1. the reaction Mo(NH)Br2* → MoBr2* + NH* on Mo/N-terminated β-Mo2N(001): rev-vdW-DF2 (remark: the saddle has no imaginary mode on a rigid slab) Mo-N distance in the transition state (breaking bond) 2.74 Å, net Bader charge on the adsorbate in the transition state -1.13 e, zero-point correction to the forward barrier -0.05 eV
2. cubic TaN(100) + 15.6 F/nm² (adsorbed on the bare surface), A = 0.77 nm² per surface cell: rev-vdW-DF2//r2SCAN+rVV10 (remark: a rebuilt layer, which a real surface needn't reach; r2SCAN+rVV10's magnetism here may be an artefact; the slab may be too thin; the starting surface has a lower form) work function 5.46 eV, change in work function from the unmodified surface 1.95 eV
3. (Li, Ti)-codoped w-GaN with Li on 4.17% and Ti on 8.33% of cation sites, zero stress, single Ga42Ti4Li2N48 SQS, monodomain state: DFT (r2SCAN) (remark: the same calculation in r2SCAN+rVV10 missed its lab check) piezoelectric constant d33 3.0 pm/V, piezoelectric constant d31 -1.4 pm/V, piezoelectric constant d15 -2.7 pm/V, piezoelectric constant d33,f of a clamped film (along c) 2.17 pm/V
4. rutile TiO2–SnO2 with (101) superlattice ordering, alternating layers 2 and 1 cation planes thick, mechanically free: r2SCAN+rVV10 (remark: not checked against measurements; the rutile cell can't hold a distortion that may lower it) energy relative to 0.667 rutile TiO2 + 0.333 rutile SnO2 68.1 meV per formula unit
5. hcp Ru(10-10) with one surface Ru vacancy per cell, terminated with the top layer 0.78 Å above the second layer, surface cell area 92 Å²: LAK + Boltzmann transport (remark: the same calculation in r2SCAN missed its lab check) diffuseness 1 - p of electron scattering (share of drift momentum lost, 0 if specular) 0.694, added resistivity times thickness per surface of a thick film (averaged over current directions) 4.69 μΩ cm nm, added resistivity times thickness per surface of a thick film (current along [1-210]) 6.08 μΩ cm nm, added resistivity times thickness per surface of a thick film (current along [0001]) 3.30 μΩ cm nm, diffuse-scattering cross-section per defect 21.9 Å², rise in resistivity times thickness over the clean surface's, scaled to one defect per nm² 1.48 μΩ cm nm
6. isolated neutral Rh–Au atom pair, lowest-lying state found, central collision (b = 0), energy in the centre-of-mass frame: scalar-relativistic PBE0 (remark: not checked against measurements) distance of closest approach (at 1000 eV) 0.741 Å, distance of closest approach (at 3000 eV) 0.544 Å
7. isolated neutral S–Re atom pair, in the lowest electronic state located: scalar-relativistic r2SCAN highest occupied orbital energy (1.2 Å apart) -4.60 eV, highest occupied orbital energy (1.3 Å apart) -4.67 eV, highest occupied orbital energy (1.4 Å apart) -4.31 eV, highest occupied orbital energy (1.5 Å apart) -4.16 eV, highest occupied orbital energy (1.6 Å apart) -4.14 eV, highest occupied orbital energy (1.8 Å apart) -4.66 eV
8. dissociation of gaseous H3PO4 into PO(OH)2 and OH, parent molecule: phosphoric acid: r2SCAN-D4//ωB97X-D3(BJ) (remark: not checked against measurements) bond dissociation energy at 0 K 4.88 eV
9. HCOOH + clean bixbyite Y2O3(111) system, coverage 0.52 per nm², reacted: split into CHO2 (on Y) and H (on O), 1 O-H bond opened: RPBE-D3//r2SCAN+rVV10 (remark: other products may be lower) reactive adsorption energy from the gas (negative if exothermic) -2.89 eV
10. freestanding (10-10)-oriented film of wurtzite GaN (P63mc, 6 cation layers thick), 5 adsorbed H2O per face in a 2×1 cell (33 Å²): one-shot HSE06 on r2SCAN+rVV10 orbitals and geometries (remark: not checked against measurements; some molecules are loosely bound and turn easily; sensitive to the arrangement of H; the k-mesh can miss a band edge) ionisation energy (mean of both faces) 7.60 eV, electron affinity (mean of both faces) 4.14 eV, calculated band gap (counting any surface states) 3.46 eV
11. amorphous In-Ga-Zn oxide (In:Ga:Zn = 2:1:1), O atom (bonded to 3 In; 3.04 Å from the defect) at an O vacancy (charge 0; the missing O was bonded to 3 In; nearest metals In at 1.7 Å, In at 1.9 Å, In at 2.3 Å, In at 3.1 Å and Ga at 3.3 Å): DFT (r2SCAN) (remark: not checked against measurements; a learned potential made the glass; with the core hole its sign may differ) initial-state O 1s binding-energy shift (relative to its element's mean in the defect-free film) 0.23 eV, initial-state O 1s binding-energy shift (relative to the same atom without the defect) 0.14 eV
12. carbon (space group Fd-3m), Mo_C, charge state +1, 1 unpaired electron, free-carrier scattering neglected: PBEsol (partly with r2SCAN force constants) + T-matrix and Boltzmann transport (remark: the same calculation in r2SCAN missed its lab check on dopants that give free carriers; leaves out scattering by the defect's spin or reorientation; rough, as it's largely extrapolated to long waves; rough, as its electronic state depends on the k-points; sensitive to a small gap between the defect's levels) lattice thermal conductivity at 300 K (1e21 defects/cm³) 54.8 W/(m K)
13. silicon, Zn_Si-Zn_Si complex, charge +1, spin 1/2, about C2h symmetry, nucleus: Si with 4 Si at 2.35 to 2.36 Å, 3.82 Å from the atom with the most spin, mean of 2 alike: PBEsol on HSE06 geometries (remark: probably depends on the cell's size; sensitive to the k-mesh; the isotropic part lacks core polarization) isotropic ²⁹Si hyperfine coupling a -3.64 MHz, axial ²⁹Si hyperfine coupling b (A∥ = a + 2b) -2.02 MHz
14. molybdenum disilicide (space group I4/mmm), Si lattice sites left vacant at random, 18% of Si sites, equivalent to 12.2 per 100 total lattice sites: DFT (PBEsol) (remark: the lattice partly rebuilt itself on relaxing; a cell changed shape, which a film might not allow; not fully relaxed) density 6.22 g/cm³, volume change from the perfect crystal with as many sites (uncertain by 0.5 points or more) -4.8 %
15. amorphous HfO2 with 6.7 OH/nm², methanethiol adsorbed, 1.19 nm² surface unit cell, gas-phase pressure of 10 Pa: transition-state theory on HSE06-D3(BJ)//r2SCAN+rVV10 (remark: not checked against measurements; one patch of a glass that a learned potential made) log10 of the equilibrium fractional coverage by the intact molecule, ignoring reactions (250 °C) -3.8
16. In-Ga-Zn oxide (amorphous, 2:1:2 metal atomic ratio), O atom (neighbours Zn at 1.85 Å (which has 4 O), Zn at 1.90 Å (4 O), In at 2.11 Å (5 O)), defect-free, melt-quenched sample 4, broadened by 1 eV, energy scale aligned to the experimental peak of ZnO: r2SCAN with a full core hole (remark: such values missed their lab check; a learned potential made the glass) onset of the O K-edge absorption (where the cross-section reaches 0.25 Mb) 531.50 eV, centroid of the O K-edge absorption (over 528 to 548 eV) 538.42 eV, peak energy of the O K-edge absorption (1st of 3 peaks) 534.6 eV, peak energy of the O K-edge absorption (2nd of 3 peaks) 537.4 eV, peak energy of the O K-edge absorption (3rd of 3 peaks) 541.3 eV